Computed values

## MnNa$_{4}$O$_{4}$ (Cmcm)
r2SCAN+U results
theoretical density: 2.86 g/cm^3
decomposition energy ΔE$_{d}$ (compound minus competing phases): 130 meV/atom